DFT results

| crystal | space group | system | theory | remark | mode-averaged phonon-defect scattering rate at ν = 2 THz [ns⁻¹] | mode-averaged phonon-defect scattering rate at ν = 3 THz [ns⁻¹] | mode-averaged phonon-defect scattering rate at ν = 4 THz [ns⁻¹] | mode-averaged phonon-defect scattering rate at ν = 6 THz [ns⁻¹] | mode-averaged phonon-defect scattering rate at ν = 8 THz [ns⁻¹] | mode-averaged phonon-defect scattering rate at ν = 12 THz [ns⁻¹] |
|---|---|---|---|---|---|---|---|---|---|---|
| 4H-SiC | P63mc | cobalt replacing silicon (Co_Si), 4H polytype, Si(h) site, q = +1, no phonon-carrier scattering, defect concentration 1×10²⁰ cm⁻³ | r²SCAN + T-matrix and Boltzmann transport | this method missed its lab check on dopants that give free carriers; the defect's scattering is probably a little low | 0.15 | 0.92 | 4.0 | 110 | 120 | 82 |